Simulation summary

We ran hybrid DFT (HSE06) on tetragonal Sc₂SbTe (P4/mmm, No. 123) and found that its N(E) within ~0.2 eV of EF is 0.372 states/eV per atom, its average electron speed at the Fermi level is 6.796 10⁵ m/s, its Voigt–Reuss–Hill shear modulus is 42.85 GPa, its E_VRH is 107.3 GPa, its C11 is 124.4 GPa and its C12 is 67.85 GPa.
When hexagonal V₂CPb (P6₃/mmc, No. 194) (on the lattice of V2CSn) is calculated with hybrid DFT (HSE06), the N(E) within ~0.2 eV of EF is 0.342 states/eV per atom.
We ran HISS on rhombohedral CuGeSbTe (R3m, No. 160) and found that its N(E) within ~0.2 eV of EF is 0.062 states/eV per atom.
We ran DFT (r2SCAN) on CdSe (Fm-3m) (-2% biaxial strain in the (001) plane) and found that its N(E) within ~0.2 eV of EF is 0.135 states/eV per atom, its E(ε) − E(0) is 8.833 meV per atom and its average in-plane normal stress (+ tensile, − compressive) is -3.037 GPa.
We ran hybrid DFT (HSE06) on cubic AlPd₂Cu (Fm3̄m, No. 225) and found that its N(E) within ~0.2 eV of EF is 0.338 states/eV per atom and its average electron speed at the Fermi level is 8.889 10⁵ m/s.
When CaLaIn4 (Imm2) is calculated with r2SCAN+SOC, the N(E) within ~0.2 eV of EF is 0.509 states/eV per atom.
We ran DFT-LDA on L12 CrPt₃ (+1.5% biaxial strain in the (001) plane, other dimensions held) and found that its N(E) within ~0.2 eV of EF is 1.222 states/eV per atom, its spin polarization around the Fermi energy is 58.80 %, its maximum site-projected spin moment is 2.714 μB, its E(ε) − E(0) is 12.62 meV per atom and its average in-plane normal stress (+ tensile, − compressive) is 9.034 GPa. When unstrained CrPt3 (Pm-3m) is measured, the ordered moment is 2.22 μB (for Cr, 300 K, ordered alloy).
We ran DFT (r2SCAN) on cubic Y₃Ga (Pm3̄m, No. 221) and found that its N(E) within ~0.2 eV of EF is 1.219 states/eV per atom, its average electron speed at the Fermi level is 2.930 10⁵ m/s, its polarization-averaged intraband plasma energy is 3.780 eV and its direction-averaged ρλ is 12.43 10⁻¹⁶ Ω m².
When hexagonal RuAl₅ (P6̄2m, No. 189) is calculated with DFT-LDA, the N(E) within ~0.2 eV of EF is 0.390 states/eV per atom.
When orthorhombic Mo₂AsP (Pmn2₁, No. 31) is calculated with WC, the N(E) within ~0.2 eV of EF is 0.544 states/eV per atom.
We ran DFT (r2SCAN) on TaRh2 (Cmmm) (-1.6% biaxial strain in the (001) plane) and found that its N(E) within ~0.2 eV of EF is 0.477 states/eV per atom, its E(ε) − E(0) is 9.790 meV per atom and its average in-plane normal stress (+ tensile, − compressive) is -6.787 GPa.
When hexagonal VWSe₂Te₂ (P6̄m2, No. 187) is calculated with rVV10, the N(E) within ~0.2 eV of EF is 0.261 states/eV per atom, the spin polarization around the Fermi energy is -4.37 % and the maximum site-projected spin moment is 0.928 μB.